First-principles data

Within r2SCAN+rVV10, Sr₂La₄As₃O₂ in I4/mmm is found to have a real part of the relative permittivity at 633 nm of 5.4 and an ε2 at 633 nm of 5.0.
Within r2SCAN, V2Ga5 in P4/mbm is found to have a real part of the relative permittivity at 633 nm of 4.7 and an ε2 at 633 nm of 29.